r2SCAN ΔSCF predicts that the complex formed by a Ga substitutional on Si and a P substitutional on Si in low quartz (SiO2) (charge 0, atom: P with 4 O at 1.49 to 1.55 Å, part of the defect) (remark: such values missed their lab check, which had only other elements) has a P 2p BE shift referenced to the phosphorus-on-silicon defect with charge +1 of -1.43 eV, an initial-state contribution to the P 2p core-level shift relative to substitutional P on the Si site in charge state +1 of -1.40 eV and a P 2p XPS shift due to final-state effects (referenced to phosphorus substituting for silicon in the +1 charge state) of -0.03 eV.